KAsF6 (R-3m) by r²SCAN -> electron DOS mass mde 0.87 m_0, conduction band effective density of states Nc at 300 K 2e+19 cm⁻³, gap to the next-higher conduction band 4.60 eV, effective mass of holes 4.2 m_0, m*_DOS,h 4.3 m_0, NV (300 K) 2.3e+20 cm⁻³